Computed values

WC run on AlGaO3 (R3c), +1.2% biaxial strain in the (0001) plane finished: conduction-band effective mass = 0.33 m0
GGA-PBE run on MgZn2O3 (I-4m2), +0.5% biaxial strain in the (100) plane finished: V/N = 12.5 Å^3/atom
GGA-PBE run on ZrTiN2O (Cc), (001) plane strained biaxially by -1% finished: longest O–neighbour distance in the first coordination sphere = 2.221 Å, (001) out-of-plane strain = 1.000 %
LDA run on Ta3Si5C8 (P-4) finished: ΔH_f = 0.14 eV atom⁻¹
rVV10 run on ZnSiN2 (P-6m2) finished: wavenumber of the lowest-lying optical phonon at the Brillouin zone centre (negative if imaginary) = -224.9 1/cm
PET-OMAD-S (machine-learned potential) run on W3GeSi5 (Cm), (001) plane strained biaxially by +1.2% finished: strain energy E_s = 5.388 meV per atom, mean in-plane normal stress in the tension-positive convention = 5.263 GPa
HSE06@PBE run on SnCO4 (Cc), (001)-plane biaxial strain: +2%, cell clamped out of plane finished: theoretical lowest direct band-gap energy E_dir = 4.189 eV
MACE-MPA-0+D3(BJ) (machine-learned potential) run on CuPt-ordered Ga2PAs (R3m) finished: V/N = 21.5 Å^3/atom
HSE run on aluminum oxide chloride, two-dimensional structure finished: ionization potential (IP) = 8.89 eV
rev-vdW-DF2 run on Ge2SbGaTe5 (P3m1), P3m1-ordered, unlike-pair fraction 30% finished: mean density of states in a window of roughly ±0.4 eV centred on E_F = 0.357 states/eV per atom, relative energy taking the P3m1 atomic ordering with 20% unlike-species pairs as zero = 1.027 meV per atom
CHGNet 0.3.0 (machine-learned potential) run on zirconium titanate (I-4m2), -1.5% [001] uniaxial strain finished: strain energy E_s = 1.001 meV per atom, tension-positive uniaxial stress = -1.596 GPa
HSE06@PBE run on dibismuth tritelluride (R-3m), (0001) plane strained biaxially by +0.75% finished: theoretical E_g = 0.47 eV [observed: unstrained Bi2Te3 (R-3m): band gap 0.15 eV (300 K)]